slab model of the orthorhombic Pca21 HfO$_{2}$ (011) surface (free-standing, 8 cation layers), polar axis c, with 2 × (OH⁻ added on the positive face and H⁺ added on the negative face) per 37 Å² cell / LDA on r2SCAN+rVV10 geometries (remark: not checked against measurements; it may have no barrier to the lower form; sensitive to the arrangement of H; only metastable) / vacuum-level shift on going from the negatively to the positively polarised face 0.67 eV